Computed values

ScBiO4 (Cmmm) by mBJ => directional harmonic mean hole mass ⟨1/m_h*⟩⁻¹ 2.084 mₑ
Sr2TeI2 (P-3m1) by optB88-vdW => min. optical phonon freq. at Γ (imag. as negative) 47.28 cm-1
Sc2Cl2I3Br (P1, #1) by LDA => ScClI2–ScClBr2 mixing energy (C2/m endmembers as reference) 2.229 meV per atom
Ag2HgSiSe3Te (Cm, #8), +1.5% (001) biaxial strain, out-of-plane dimension fixed by r²SCAN => min. optical phonon freq. at Γ (imag. as negative) 14.59 cm-1
Cs3RbTe2 (P-4m2), -0.75% biaxial strain in the (001) plane by vdW-DF3-opt1 => strain-induced change in total energy 0.363 meV per atom, average in-plane normal stress (+ tensile, − compressive) -0.141 GPa
CuGaSeS (Cc, #9) by r²SCAN => conduction-band effective mass 0.13 mₑ
CsRbAuBr (F-43m), on the lattice of CsRbAuI by WC => calculated lowest direct band-gap energy E_dir 3.213 eV
Ga5Sb3Te3 (Pmm2, #25) by rMS-RPBEl (remark: doubtful: the gap is so narrow that the bands may be crossed or inverted) => calculated band gap E_g 0.12 eV
PbSi7C2Ge6 (Imm2, #44), [001] axis strained uniaxially by -0.8% by GGA-PBEsol (remark: without LO-TO splitting) => maximum zone-center phonon frequency (no LO-TO splitting) 627 cm-1
rubidium zirconium chloride (Rb2ZrCl6) (R-3, #148), (11-20) in-plane biaxial strain of +3.6% by r²SCAN+D3(BJ)-ATM => strain-induced change in total energy 6.313 meV per atom, average in-plane normal stress (+ tensile, − compressive) 0.835 GPa
strontium ruthenium zinc oxide (Sr2RuZnO6) (I4/m, #87) by optB86b-vdW => magnetic moment 0.20 μB per atom
hexagonal diamond Si (P6_3/mmc, #194), [1-100]–[0001] shear strain: +1.5% by HSE => average distance from each atom to its closest neighbor 2.347 Å, shortest center-to-vertex distance in the Si coordination polyhedron 2.346 Å, maximum distance from Si to its first-shell neighbors 2.369 Å
Ba-Au-Al compound BaAu2Al3 (P6/mmm, #191) by BLYP => heat of formation -0.59 eV atom⁻¹
Tl3In2Cl2Br3 (Cm, #8), +2.4% (001) biaxial strain, out-of-plane dimension fixed by LDA => strain-induced change in total energy 6.613 meV per atom, average in-plane normal stress (+ tensile, − compressive) 1.298 GPa
SrPdAs (P63/mmc) by GAM => density of states N(E) averaged over approximately E_F ± 0.2 eV 0.800 states/eV per atom
LiMgTlO3 (Imm2) by MACE-MPA-0+D3(BJ) (machine-learned potential) => heat of formation -1.85 eV atom⁻¹
AgYTe2 (R3m) by PET-OMat-S (machine-learned potential) => min. optical phonon freq. at Γ (imag. as negative) 22.36 cm-1
BaSr2MgO (P4/mmm) by vdW-DF => calculated band gap E_g 0.00 eV
La6Al2O (Fm-3m), +1.5% uniaxial strain along [110] by GGA-PBEsol => min. optical phonon freq. at Γ (imag. as negative) 10.05 cm-1
indium copper oxide (In2CuO4) (I4/mmm, #139) by HSE (remark: without LO-TO splitting) => maximum zone-center phonon frequency (no LO-TO splitting) 785 cm-1
InAlAsSb (Pmm2), -2.4% biaxial strain in the (100) plane by GW (G0W0 from HSE06) => calculated band gap E_g 1.27 eV
Ta2Mo2CN3 (Pmm2, #25) by GGA-PBEsol => density of states N(E) averaged over approximately E_F ± 0.2 eV 0.333 states/eV per atom, modulus of rigidity (Hill average) 217.6 GPa, modulus of elasticity (Hill average) 543.2 GPa, Poisson's ratio ν_H in the Hill approximation 0.249, longitudinal sound velocity v_l (polycrystalline) 7.294 km/s, transverse sound velocity v_t of the polycrystalline aggregate 4.219 km/s
Li-Zn compound Li3Zn (I4/mmm, #139), at the lattice parameters of Pd3Zn by r²SCAN => density of states N(E) averaged over approximately E_F ± 0.2 eV 0.341 states/eV per atom, average Fermi velocity 9.190 10⁵ m/s
barium zirconium lead oxide (Ba2ZrPbO6) (I4/m, #87) by GGA-PBEsol (remark: doubtful: the cell is unstable against strain in DFT) => elastic stiffness coefficient c11 226.9 GPa, elastic stiffness coefficient c12 86.00 GPa, elastic stiffness coefficient c13 91.71 GPa, elastic stiffness coefficient c33 262.3 GPa, elastic stiffness coefficient c44 -15.02 GPa